DFT results

AlZnMg2 in #8 by r2SCAN → unscreened Drude plasma frequency ħω_p 8.39 eV, unscreened plasma energy (minimum over polarisation directions) 7.58 eV, lowest plasmon energy ħω_pl 12.60 eV, quasi-static Q_LSPR (−ε1/ε2) at 633 nm 1.9, solar energy absorption of an opaque layer 13 %, visible light transmittance of a 10 nm film 15 %
Pd6B in C2/c by r2SCAN → unscreened Drude plasma frequency ħω_p 5.28 eV, unscreened plasma energy (minimum over polarisation directions) 5.08 eV, lowest plasmon energy ħω_pl 23.65 eV, quasi-static Q_LSPR (−ε1/ε2) at 633 nm 0.44, solar energy absorption of an opaque layer 34 %, visible light transmittance of a 10 nm film 26 %
Pd2Rh2Ca3As4 in #164 by r2SCAN → unscreened Drude plasma frequency ħω_p 4.57 eV, unscreened plasma energy (minimum over polarisation directions) 0.66 eV, lowest plasmon energy ħω_pl 14.99 eV, solar energy absorption of an opaque layer 47 %, visible light transmittance of a 10 nm film 40 %, hyperbolic window width 0.08 eV
GaY4Te2Se in #10 by r²SCAN+rVV10 → unscreened Drude plasma frequency ħω_p 3.30 eV, unscreened plasma energy (minimum over polarisation directions) 3.00 eV, lowest plasmon energy ħω_pl 15.49 eV, solar energy absorption of an opaque layer 60 %, visible light transmittance of a 10 nm film 50 %, hyperbolic window width 0.00 eV
Ag4Sc5Y in #123 by r2SCAN → unscreened Drude plasma frequency ħω_p 3.51 eV, unscreened plasma energy (minimum over polarisation directions) 1.45 eV, lowest plasmon energy ħω_pl 11.35 eV, quasi-static Q_LSPR (−ε1/ε2) at 633 nm 0.31, solar energy absorption of an opaque layer 42 %, visible light transmittance of a 10 nm film 42 %
InZn2Ir2NiZr3 in #38 by r2SCAN → unscreened Drude plasma frequency ħω_p 3.18 eV, unscreened plasma energy (minimum over polarisation directions) 2.54 eV, lowest plasmon energy ħω_pl 14.75 eV, solar energy absorption of an opaque layer 42 %, visible light transmittance of a 10 nm film 19 %, hyperbolic window width 0.00 eV
PdCdBr5 in #15 by r²SCAN+rVV10 → unscreened Drude plasma frequency ħω_p 2.22 eV, unscreened plasma energy (minimum over polarisation directions) 0.21 eV, lowest plasmon energy ħω_pl 2.50 eV, width of the transparent window on the high-energy side of the plasmon 1.21 eV, solar energy absorption of an opaque layer 66 %, visible light transmittance of a 10 nm film 63 %
MoNbTa2 in #216 by r2SCAN → unscreened Drude plasma frequency ħω_p 8.36 eV, lowest plasmon energy ħω_pl 14.33 eV, quasi-static Q_LSPR (−ε1/ε2) at 633 nm 0.02, solar energy absorption of an opaque layer 33 %, visible light transmittance of a 10 nm film 21 %, average interband dielectric loss factor ε″ over the 800–2500 nm band 16
CuCa3Ba in #221 by r2SCAN → unscreened Drude plasma frequency ħω_p 2.77 eV, lowest plasmon energy ħω_pl 4.12 eV, width of the transparent window on the high-energy side of the plasmon 0.00 eV, quasi-static Q_LSPR (−ε1/ε2) at 633 nm 0.83, solar energy absorption of an opaque layer 40 %, visible light transmittance of a 10 nm film 47 %
Cu5Ir5La2 in #47 by r2SCAN → unscreened Drude plasma frequency ħω_p 3.56 eV, unscreened plasma energy (minimum over polarisation directions) 2.46 eV, lowest plasmon energy ħω_pl 13.58 eV, quasi-static Q_LSPR (−ε1/ε2) at 633 nm 0.30, solar energy absorption of an opaque layer 36 %, visible light transmittance of a 10 nm film 21 %
Pd7SrSb2P2 in #12 by r2SCAN → unscreened Drude plasma frequency ħω_p 4.32 eV, unscreened plasma energy (minimum over polarisation directions) 3.26 eV, lowest plasmon energy ħω_pl 13.30 eV, quasi-static Q_LSPR (−ε1/ε2) at 633 nm 0.37, solar energy absorption of an opaque layer 41 %, visible light transmittance of a 10 nm film 36 %
Al3Rh2Sr2 in #12 by r2SCAN → unscreened Drude plasma frequency ħω_p 3.45 eV, unscreened plasma energy (minimum over polarisation directions) 2.52 eV, lowest plasmon energy ħω_pl 13.40 eV, quasi-static Q_LSPR (−ε1/ε2) at 633 nm 0.19, solar energy absorption of an opaque layer 43 %, visible light transmittance of a 10 nm film 39 %
Zn7Cu5Mg in #44 by r2SCAN → unscreened Drude plasma frequency ħω_p 5.78 eV, unscreened plasma energy (minimum over polarisation directions) 5.57 eV, lowest plasmon energy ħω_pl 12.34 eV, quasi-static Q_LSPR (−ε1/ε2) at 633 nm 1.1, solar energy absorption of an opaque layer 22 %, visible light transmittance of a 10 nm film 18 %
Zn4AgY5 in #123 by r2SCAN → unscreened Drude plasma frequency ħω_p 3.65 eV, unscreened plasma energy (minimum over polarisation directions) 3.19 eV, lowest plasmon energy ħω_pl 12.40 eV, solar energy absorption of an opaque layer 47 %, visible light transmittance of a 10 nm film 30 %, hyperbolic window width 0.00 eV
GaPd3Sb in #11 by r2SCAN → unscreened Drude plasma frequency ħω_p 4.65 eV, unscreened plasma energy (minimum over polarisation directions) 3.71 eV, lowest plasmon energy ħω_pl 14.28 eV, quasi-static Q_LSPR (−ε1/ε2) at 633 nm 0.34, solar energy absorption of an opaque layer 37 %, visible light transmittance of a 10 nm film 27 %
CoFe6Ge in #123 by r2SCAN → unscreened Drude plasma frequency ħω_p 5.38 eV, unscreened plasma energy (minimum over polarisation directions) 5.25 eV, lowest plasmon energy ħω_pl 16.80 eV, quasi-static Q_LSPR (−ε1/ε2) at 633 nm 0.14, solar energy absorption of an opaque layer 37 %, visible light transmittance of a 10 nm film 24 %
Zn5Mg7La in #44 by r2SCAN → unscreened Drude plasma frequency ħω_p 4.49 eV, unscreened plasma energy (minimum over polarisation directions) 3.67 eV, lowest plasmon energy ħω_pl 11.58 eV, quasi-static Q_LSPR (−ε1/ε2) at 633 nm 0.91, solar energy absorption of an opaque layer 26 %, visible light transmittance of a 10 nm film 16 %
Mn2TaTi in #225 by r2SCAN → unscreened Drude plasma frequency ħω_p 5.47 eV, lowest plasmon energy ħω_pl 10.82 eV, solar energy absorption of an opaque layer 44 %, visible light transmittance of a 10 nm film 14 %, average interband dielectric loss factor ε″ over the 800–2500 nm band 17
Al3PdCa in #11 by r2SCAN → unscreened Drude plasma frequency ħω_p 4.86 eV, unscreened plasma energy (minimum over polarisation directions) 3.72 eV, lowest plasmon energy ħω_pl 14.29 eV, quasi-static Q_LSPR (−ε1/ε2) at 633 nm 0.41, solar energy absorption of an opaque layer 35 %, visible light transmittance of a 10 nm film 26 %
Mg2Y6ON in #225 by r2SCAN → unscreened Drude plasma frequency ħω_p 2.35 eV, lowest plasmon energy ħω_pl 7.92 eV, solar energy absorption of an opaque layer 52 %, visible light transmittance of a 10 nm film 26 %, average interband dielectric loss factor ε″ over the 800–2500 nm band 21
NiCaGe in #14 by r2SCAN → unscreened Drude plasma frequency ħω_p 2.53 eV, unscreened plasma energy (minimum over polarisation directions) 1.96 eV, lowest plasmon energy ħω_pl 13.67 eV, quasi-static Q_LSPR (−ε1/ε2) at 633 nm 0.15, solar energy absorption of an opaque layer 46 %, visible light transmittance of a 10 nm film 32 %
ZrSe in #62 by r2SCAN → unscreened Drude plasma frequency ħω_p 2.20 eV, unscreened plasma energy (minimum over polarisation directions) 1.63 eV, lowest plasmon energy ħω_pl 19.38 eV, solar energy absorption of an opaque layer 52 %, visible light transmittance of a 10 nm film 32 %, hyperbolic window width 0.00 eV
AlAgSr in #14 by r2SCAN → unscreened Drude plasma frequency ħω_p 2.94 eV, unscreened plasma energy (minimum over polarisation directions) 2.43 eV, lowest plasmon energy ħω_pl 9.91 eV, quasi-static Q_LSPR (−ε1/ε2) at 633 nm 0.75, solar energy absorption of an opaque layer 37 %, visible light transmittance of a 10 nm film 36 %
Ba2Au3Ge in Pmm2 by r2SCAN → unscreened Drude plasma frequency ħω_p 3.22 eV, unscreened plasma energy (minimum over polarisation directions) 2.83 eV, lowest plasmon energy ħω_pl 3.21 eV, width of the transparent window on the high-energy side of the plasmon 0.00 eV, quasi-static Q_LSPR (−ε1/ε2) at 633 nm 0.32, solar energy absorption of an opaque layer 51 %